Simulation summary

beta-Si3N4 (P63/m), interstitial N, charge +2, spin 1/2, about Cs symmetry, nucleus: N with 1 N at 1.17 Å and 2 Si at 1.94 Å, part of the defect, 1.17 Å from the atom with the most spin; r2SCAN on HSE06 geometries; ¹⁴N quadrupole coupling constant e²qQ/h 2.93 MHz; spin density integrated over the atom's Voronoi cell 0.122 electrons